HSEsol predicts that Bi1 N1 Pr2 (#129) has a calculated energy band gap of 0.00 eV.
PBEsol gives N1 Ti3 Zn2 (#213) a bulk elastic modulus of 166 GPa.
PBEsol gives a La1 Rh1 Sn2(100) slab (#63) (9.0 Å thick) a N(E) within ~0.2 eV of E_F of 0.708 states/eV per atom.
HSE12 gives Pb substituting for Mo (site 2 of 4) in W3Mo5 (P4mm) (1 in 20) a N(E) within ~0.4 eV of E_F of 0.330 states/eV per atom.
HSEsol gives an Au1 La2 Ni2(110) slab (#65) (11.3 Å thick) (remark: doubtful: it includes the strain energy of another functional's geometry) a γ_surf of 1.26 J/m2.
vdW-DF-cx gives a V_Mo⁰ center (next to 6 Nb and 2 Ta) in Mo4 Nb3 Ta1 (#47) (32 atoms per supercell, pure elements as reference) (remark: doubtful: it includes the strain energy of another functional's geometry) a formation enthalpy of 3.53 eV.
M11 gives a Cl_Se center in Al1 Na1 Se2 (#122) (1 in every 16 substituted) a calculated electronic gap between occupied and empty levels of 4.019 eV, a total magnetization of the cell of 1 μB and a largest on-site spin moment of 0.108 μB.
PBEsol gives a Ge4 Mo1 W1(110) slab (#123) (4.7 Å thick) a calculated energy band gap of 0.00 eV.
PBEsol gives Ba1 Pd2 Sb2 Zr1 (#164) a N(E) within ~0.2 eV of E_F of 0.510 states/eV per atom, a Hill-averaged shear modulus G_H of 25.51 GPa, a Young's modulus (Voigt–Reuss–Hill average) of 68.75 GPa, a C11 of 152.8 GPa, a C12 of 77.80 GPa and a C13 of 43.56 GPa.
HSE06 gives As1 B4 Bi1 P1 Sb1 (#6) a mean interatomic distance between antimony and its 4 nearest neighbouring atoms of 2.220 angstrom and a mean interatomic distance between bismuth and its 4 nearest neighbouring atoms of 2.269 angstrom.
HLE16 gives Br5 Ge2 I1 Sr1 (#8) (remark: doubtful) a CBM effective mass of 0.88 m0.
SevenNet-0 (machine-learned potential) gives As1 Ba1 Bi1 Cu1 (#129) a bulk elastic modulus of 31 GPa.